Computed values

Compound	Symmetry	measured	Functional	Result
rhombohedral ScCrS3	R3c, no. 161	-	r²SCAN+rVV10	heat of formation -1.56 eV per atom
AgAuH2S2	P2/c	-	r²SCAN+D4	crystal density 5.60 g/cm3; E_compound − E_competing phases 44 meV/atom
Li5Al6H4	P-3m1	-	r²SCAN+rVV10	heat of formation -0.25 eV per atom
cubic Na4MoRh6Sb6	Im-3m, no. 229	-	a learned potential, quasi-harmonic to first order, on a structure that the potential relaxed and DFT didn't	MLIP-predicted c-axis CTE at 300 K 9.9 ppm/K
PrNi4Sn2	I4/mcm	-	r²SCAN, Reuss's bound at 300 K	r2SCAN Reuss-averaged bulk modulus at 300 K 123.3 GPa
tetragonal Sr2ZnMoO6	-	-	r²SCAN with independent particles and HSE06's gap, at 589 nm	Δn at 589 nm (for hν < direct E_g) 0.009; real part of the refractive index at 589 nm (provided the direct gap exceeds the photon energy) 2.31
monoclinic KNaAl2O(BO3)2	C2, no. 5	-	r²SCAN	crystal density 2.43 g/cm3; E_compound − E_competing phases 26 meV/atom; crystal binding energy relative to isolated atoms 5.96 eV per atom
tetragonal LiVO2	I41/amd, no. 141	-	harmonic phonons (r²SCAN+U, with PBEsol+U's Born charges)	lowest ω_opt(Γ) (r2SCAN+U, < 0 if imaginary) 187 cm-1; r2SCAN+U maximum zone-center phonon frequency without the nonanalytic correction 592 cm-1; lowest vibrational frequency among modes that double the unit cell (r2SCAN with Hubbard U, negative for an unstable mode) 116 cm-1; imaginary soft-mode frequency from r2SCAN with a Hubbard U correction (most negative value, 0 if none) 0 cm-1; maximum phonon frequency (r2SCAN+U) 661 cm-1; centroid of the r2SCAN+U phonon DOS 381 cm-1
rhombohedral Na2Mg3Cl8	R-3m, no. 166	-	r²SCAN	heat of formation -2.15 eV per atom
orthorhombic Rb2MoSe4	Pnma, no. 62	-	DD-r²SCANH with spin-orbit coupling	computed E_g 2.06 eV
trigonal MgTeCl6	P-31m, no. 162	-	r²SCAN+rVV10	heat of formation -1.33 eV per atom
rhombohedral Lu4Nb2O11	R32, no. 155	-	r²SCAN	heat of formation -3.40 eV per atom
paraelectric LiNbO3	R-3c	LiNbO3 (ilmenite, R3c): density = 4.628 g/cm³ (single crystal)	r²SCAN	crystal density 4.62 g/cm3; crystal binding energy relative to isolated atoms 6.07 eV per atom
tetragonal Ba2AgCuO4	I4/mmm, no. 139	-	r²SCAN	average volume per atom 16.0 Å^3/atom
triclinic PdPtCl6	P-1, no. 2	-	HSE	computed smallest direct gap 1.27 eV
orthorhombic CaCoO3	Imma, no. 74	-	r²SCAN	crystal density 4.76 g/cm3; E_compound − E_competing phases 80 meV/atom; crystal binding energy relative to isolated atoms 5.01 eV per atom; N(E_F) 0.29 per eV per atom